First-principles data

When the reaction MoO2(acac)2* → MoO(acac)2* + O* on Mo(321) precovered with 5.4 CO per nm² (1.67 nm² cell, acac: acetylacetonate) is calculated with optB88-vdW//rev-vdW-DF2 (remark: the same calculation in rev-vdW-DF2 missed its lab check on clean surfaces' barriers; the surface itself rearranges; the layer rearranges into a higher form than its reference, and a lower one may exist; the clean surface was searched harder than the layer; it binds differently on the clean surface), the ETS(covered) − ETS(clean), both relative to the gas phase is 1.75 eV.
When CH3CH(CH3)OH* → CH3CH(CH3)O* + H* on Ru(0001) at a DMPD precoverage of 1.3 nm⁻² (1.59 nm² cell, dmpd: 2,4-dimethylpentadienyl) is calculated with r2SCAN+rVV10//rev-vdW-DF2 (remark: the same calculation in rev-vdW-DF2 missed its lab check on clean surfaces' barriers; the clean surface's cell may differ in width), the ETS(covered) − ETS(clean), both relative to the gas phase is 0.03 eV.